At the r²SCAN level, interstitial argon (Ar(i)) diffusion in Hf1 O2 (polar orthorhombic, net charge 0) (remark: this method missed its lab check) shows a migration barrier along [1 0 0] of 1.58 eV.
At the HSE level, interstitial nitrogen (N(i)) diffusion in C1 Si1 (4H, net charge 0, unpaired electrons: 1) (remark: this method missed its lab check) shows an activation energy for migration in the (0 0 1) plane of 2.57 eV.
At the r²SCAN level, interstitial zirconium (Zr(i)) diffusion in B1 N1 (P63/mmc, No. 194) (hexagonal, doubly positive, unpaired electrons: 2) shows a (0 0 1) in-plane migration barrier of 0.78 eV.